Calculated properties

Crystal, Space group, Functional, ⟨q_Bader⟩(Na) [e], ⟨q_Bader⟩(Ag) [e], ⟨q_Bader⟩(O) [e]
NaAg3O2, #72, DFT-r2SCAN, 0.86, 0.45, -1.10